[MACE-MPA-0 (machine-learned potential)] CuCoSnSe4 (Imma): lowest optical phonon at the zone centre (negative if imaginary) = 46.75 cm⁻¹
[MACE-MPA-0 (machine-learned potential)] Ir7Ag (#225): lowest optical phonon at the zone centre (negative if imaginary) = 69.49 cm⁻¹
[WC] Sr2RhCdN (#123): lowest optical phonon at the zone centre (negative if imaginary) = 33.50 cm⁻¹
[PET-OMat-S (machine-learned potential)] YPt2Zn3 (P6/mmm): lowest optical phonon at the zone centre (negative if imaginary) = 64.00 cm⁻¹
[WC] AuInGeSe4 (I-4): lowest optical phonon at the zone centre (negative if imaginary) = 30.62 cm⁻¹
[MACE-MPA-0 (machine-learned potential)] BeCdHgSe3 (#156): lowest optical phonon at the zone centre (negative if imaginary) = 23.50 cm⁻¹
[DFT-PBEsol] NiAuAgSn2 (P3m1): lowest optical phonon at the zone centre (negative if imaginary) = 63.21 cm⁻¹
[PET-OMAD-S (machine-learned potential)] Pb2Si2CGe3 (Cmm2): lowest optical phonon at the zone centre (negative if imaginary) = -106.9 cm⁻¹
[rVV10] HfZr2NbTe8 (#10): lowest optical phonon at the zone centre (negative if imaginary) = 24.74 cm⁻¹
[DFT-PBEsol] half-Heusler MgCuSb, (001)-plane biaxial strain: -1.5%: lowest optical phonon at the zone centre (negative if imaginary) = 166.0 cm⁻¹
[MACE-MPA-0 (machine-learned potential)] TaPd6Ni2 (#12): lowest optical phonon at the zone centre (negative if imaginary) = 70.26 cm⁻¹
[MACE-MPA-0 (machine-learned potential)] Ta2IrAl3 (#194): lowest optical phonon at the zone centre (negative if imaginary) = 71.04 cm⁻¹